Calculated properties

Q: What does transition-state theory on HSE06-D3(BJ)//r2SCAN+rVV10 with a CCSD(T) cluster correction give for the reaction SiH3(g) + Cl* → SiH3Cl(g) (abstraction by a radical) at a surface Si atom on Cl-covered Si(110) (slab model with a 1.25 nm² lateral cell) (remark: r2SCAN+rVV10 missed its lab check on barriers; a barrierless path may exist; includes the strain of a crowded layer)?
A: The lg(r/s⁻¹) per free surface site, gas → TS, 1 Torr, 400 °C is 3.0, the lg(r/s⁻¹) per free surface site, gas → TS, 1 Torr, 600 °C is 3.3, the lg(r/s⁻¹) per free surface site, gas → TS, 1 Torr, 800 °C is 3.6 and the lg(r/s⁻¹) per free surface site, gas → TS, 1 Torr, 1000 °C is 3.8.

Task: estimate the transition-state theory on RPBE//r2SCAN+rVV10 result for the reaction O-AlMeCl* + H2O → O-AlCl(OH)* + CH4 (co-reactant's ligand exchange; following O-H* + AlMe2Cl → O-AlMeCl* + CH4; the grafted Al is bonded to one O and one OH of the surface) on α-cristobalite SiO2(101) surface with a single-silanol density of 4.9 nm⁻² (slab model with a 1.63 nm² lateral cell) (remark: r2SCAN+rVV10 missed its lab check on barriers).
Answer: lg(r/s⁻¹) per free surface site, gas → TS, 1 Torr, 200 °C -2.5, lg(r/s⁻¹) per free surface site, gas → TS, 1 Torr, 300 °C -1.9, lg(r/s⁻¹) per free surface site, gas → TS, 1 Torr, 400 °C -1.5, log10 of the surface reaction rate constant in s⁻¹, starting from the adsorbed state, at 100 °C -2.5, log10 of the surface reaction rate constant in s⁻¹, starting from the adsorbed state, at 200 °C 0.5 and log10 of the surface reaction rate constant in s⁻¹, starting from the adsorbed state, at 300 °C 2.4